First-principles data

NaMgSbO4 [Pnma] by r²SCAN → mean atomic volume 11.4 Å³/atom
CuGe₃SbTe [P3m1] by r2SCAN+rVV10 → crystal density 5.78 g/cm³, decomposition energy ΔEd (compound minus competing phases) 43 meV per atom, cohesive energy 3.60 eV per atom, total density of states (TDOS) at EF 0.16 per eV per atom
SnCaSeS [R3m] by r2SCAN+rVV10 → magnetic moment per atom 0.00 μ_B/atom
Sr₅O₄Te [Cmcm] by r²SCAN → mean atomic volume 21.9 Å³/atom
SrGe₄O₉ [P321] by HSE → electron complexity factor (HSE06) 1, me* (HSE06, lightest direction) 0.37 m_e, maximum eigenvalue of the electron effective mass tensor at the HSE06 level 0.39 m_e, smallest HSE06 direct gap between the first and second conduction bands near the band edge 1.74 eV, assured electron Fermi-surface complexity factor Nv*K* at the HSE06 level 1, assured HSE06 electron DOS effective mass 0.38 m_e
AlMnI₃ [R3̄], (112̄3) surface plane by r2SCAN+U+rVV10 (remark: perhaps lowered by a distortion) → E_surf 0.17 J m⁻²
low-barium disilicate, interstitial H atom by r²SCAN → Eb of one added H atom -2.32 eV, change in cell volume induced by one extra hydrogen atom 2.8 Å3, ΔM_tot of the cell on adding one H atom 1 μ_B
Al₇GaSc₄Lu₄O₂₄ [I4₁/a] by HSE → calculated band-gap energy 6.04 eV
Ga₆In₇AuAg₁₄O₂₈ [P1̄] by r2SCANh → mean atomic volume 13.5 Å³/atom
KTiRu2O6 [Cmcm] by r²SCAN → mean atomic volume 14.5 Å³/atom
TiAlGaO₅ [Pnma], ion: H, by: interstitial, directions: 1 by a search for hops corrected in HSE06 (with a learned potential, which alone relaxed some or all structures) (remark: here with no correction for the supercell's size) → HSE06-calculated migration energy Em of H_i along the easiest route 0.25 eV
Mg2Ti4N3 [R-3m], (0001) surface, slab: large by the study of adsorption in BEEF-vdW (on RPBE's structures) → BEEF-vdW error estimate for E_ads(H) 0.15 eV